## TaWMo4 (space group Cmmm)
EAM (force field) results
shear modulus (VRH average): 117.1 GPa
modulus of elasticity (Hill average): 306.6 GPa
Voigt-Reuss-Hill Poisson ratio ν_VRH: 0.309
polycrystalline longitudinal sound velocity: 5.731 km s⁻¹
polycrystalline shear wave velocity: 3.010 km s⁻¹
Debye characteristic temperature from elastic data: 397.5 K

## FeIr5In4 (space group P4/mmm)
MACE-MPA-0 (machine-learned potential) results
shear modulus (VRH average): 52.20 GPa
modulus of elasticity (Hill average): 143.0 GPa
C11: 268.2 GPa
C12: 106.0 GPa
C13: 173.7 GPa
C33: 199.9 GPa

## Ir5Rh2Co7 (space group P3m1)
MACE-MPA-0 (machine-learned potential) results
shear modulus (VRH average): 129.5 GPa
modulus of elasticity (Hill average): 335.7 GPa
C11: 516.6 GPa
C12: 204.1 GPa
C13: 156.2 GPa
C33: 427.8 GPa

## Li4Sr2AsPH2 (space group Amm2)
WC results
shear modulus (VRH average): 31.49 GPa
modulus of elasticity (Hill average): 75.21 GPa
mixing energy relative to Li2SrAsH and Li2SrPH in the Cmcm structure: 1.430 meV atom⁻¹
Voigt-Reuss-Hill Poisson ratio ν_VRH: 0.194
polycrystalline longitudinal sound velocity: 5.148 km s⁻¹
polycrystalline shear wave velocity: 3.171 km s⁻¹

## CdZnPb2As4 (space group I-4)
PET-OMAD-S (machine-learned potential) results
shear modulus (VRH average): 20.29 GPa
modulus of elasticity (Hill average): 53.34 GPa
C11: 65.17 GPa
C12: 38.57 GPa
C13: 39.35 GPa
C33: 67.02 GPa

## BaSeS (space group Cc)
optB88-vdW results
shear modulus (VRH average): 12.68 GPa
modulus of elasticity (Hill average): 33.96 GPa
highest Γ-point phonon frequency of the simulation cell: 314.9 cm^-1
mixing energy relative to BaS2 and BaSe2 in the C2/c structure: 19.02 meV atom⁻¹
Voigt-Reuss-Hill Poisson ratio ν_VRH: 0.339
polycrystalline longitudinal sound velocity: 3.499 km s⁻¹

## Cs2NaLiGe2F12 (space group C2)
PET-MAD-S 1.6+D3(BJ) (machine-learned potential) results
shear modulus (VRH average): 11.27 GPa
modulus of elasticity (Hill average): 29.85 GPa
highest Γ-point phonon frequency of the simulation cell: 608.6 cm^-1
mixing energy relative to CsLiGeF6 and CsNaGeF6 in the P312 structure: 2.456 meV atom⁻¹
Voigt-Reuss-Hill Poisson ratio ν_VRH: 0.325
polycrystalline longitudinal sound velocity: 3.501 km s⁻¹

## Mg6RhAg2 (space group P-3m1)
PET-MAD-S 1.6 (machine-learned potential) results
shear modulus (VRH average): 25.69 GPa
modulus of elasticity (Hill average): 67.45 GPa
C11: 117.9 GPa
C12: 46.25 GPa
C13: 20.31 GPa
C33: 131.5 GPa

## CaTi2In3Ga (space group Fmm2)
PET-OMat-S (machine-learned potential) results
shear modulus (VRH average): 34.72 GPa
modulus of elasticity (Hill average): 88.36 GPa
highest Γ-point phonon frequency of the simulation cell: 231.1 cm^-1
mixing energy relative to CaTi2Ga4 and CaTi2In4 in the I4/mmm structure: 15.43 meV atom⁻¹
Voigt-Reuss-Hill Poisson ratio ν_VRH: 0.272
polycrystalline longitudinal sound velocity: 4.266 km s⁻¹

## AgGa4Al3 (space group C2/m)
SevenNet-0 (machine-learned potential) results
remark: doubtful: it relaxed to a cell whose proportions differ from the given one's by over 8%
shear modulus (VRH average): 5.15 GPa
modulus of elasticity (Hill average): 15.00 GPa
Voigt-Reuss-Hill Poisson ratio ν_VRH: 0.455
polycrystalline longitudinal sound velocity: 3.438 km s⁻¹
polycrystalline shear wave velocity: 0.985 km s⁻¹
Debye characteristic temperature from elastic data: 127.0 K

## Al2Mo3W2 (space group R-3m)
EAM (force field) results
shear modulus (VRH average): 79.54 GPa
modulus of elasticity (Hill average): 209.1 GPa
C11: 303.5 GPa
C12: 136.3 GPa
C13: 129.0 GPa
C33: 297.1 GPa

## Ti2TaCo3 (space group P4/mmm)
EAM (force field) results
remark: doubtful: it relaxed to a cell whose proportions differ from the given one's by over 8%
shear modulus (VRH average): 44.64 GPa
modulus of elasticity (Hill average): 121.4 GPa
C11: 194.9 GPa
C12: 88.45 GPa
C13: 148.1 GPa
C33: 180.8 GPa